Simulation summary

[GGA-PBE] NbCuAl (space group #63): E_form = -0.32 eV/atom
[r²SCAN] Fe4Rh5 (space group #123): E_form = -0.19 eV/atom
[r²SCAN+rVV10] KCdAs (space group #187): E_form = -0.50 eV/atom
[r²SCAN+U] LiMn4O8 (space group #6): E_form = -1.93 eV/atom
[r²SCAN] FeZn3 (space group #221): E_form = -0.02 eV/atom
[r²SCAN] Sb2O2S (space group I4/mmm): E_form = -0.88 eV/atom
[r²SCAN] V4Ir2CN (space group #164): E_form = -0.78 eV/atom
[r²SCAN+rVV10] NaP (space group #19): E_form = -0.50 eV/atom
[r²SCAN] EuBe3Al2O7 (space group #1): E_form = -3.04 eV/atom
[r²SCAN] ordered Mg0.5Cd0.5O (space group #123): E_form = -1.96 eV/atom
[r²SCAN+rVV10] perovskite KCuF3 (space group #140): E_form = -2.43 eV/atom
[r²SCAN+U] MnSe2O7 (space group R-3): E_form = -0.98 eV/atom
[GGA-PBE] CeMg8Al (space group C2/m): E_form = -0.03 eV/atom
[r²SCAN+rVV10] HgPt2Se3 (space group #166): E_form = -0.37 eV/atom
[r²SCAN+rVV10] Ag2TeBr4 (space group P-1): E_form = -0.33 eV/atom
[r²SCAN] NaLiPtBi (space group #216): E_form = -0.42 eV/atom
[r²SCAN+U] BaMnSi2O6 (space group #4): E_form = -2.99 eV/atom
[r²SCAN] NdCoGe (space group #129): E_form = -0.61 eV/atom
[r²SCAN] LiSr3MgAs3 (space group Pm): E_form = -1.22 eV/atom
[GGA-PBE] Cs6PtTe2 (space group #71): E_form = -0.70 eV/atom
[GGA-PBE] ScHfCu (space group #107): E_form = -0.11 eV/atom
[r²SCAN+rVV10] KBiZrS4 (space group #2): E_form = -1.33 eV/atom
[r²SCAN] ScZrP (space group P-3m1): E_form = -0.89 eV/atom
[r²SCANh] Ca6N3IF2 (space group #164): E_form = -1.94 eV/atom